[LDA] Rb2ZnO2 (I4/mmm): E_form = -1.5 eV atom⁻¹
[r2SCAN+D4] Bi2S3 (bismuth(III) sulfide) (R-3c) (remark: without LO-TO splitting): highest Γ-point phonon frequency = 293 cm-1
[r2SCAN+D3(BJ)-ATM] Ba2Sr2AsSbI2 (P2/m): computed minimum vertical band gap = 1.219 eV
[LDA] YAg2Zn2 (I4/mmm), biaxially strained by -2.4% in the (110) plane: D(E) averaged from about 0.2 eV below to about 0.2 eV above E_F = 0.554 states/eV per atom
[PBEsol] Ge3Pb5 (R3m) (remark: without LO-TO splitting): highest Γ-point phonon frequency = 194 cm-1
[PBEsol] ordered Sn0.2Ge0.8S0.2Se0.8 (R3m), -2% strain applied along the [0001] axis (remark: doubtful: it relaxed to a cell whose proportions differ from the given one's by over 8%): E_strain = 1.250 meV atom⁻¹, uniaxial stress (+ tensile, − compressive) = -0.941 GPa
[PET-MAD-S 1.6 (machine-learned potential)] Hg2Mg2S3Se (Pmm2): V/N = 25 Å3/atom
[MACE-MPA-0 (machine-learned potential)] NaLiZnS2 (P3m1): E_form = -1.1 eV atom⁻¹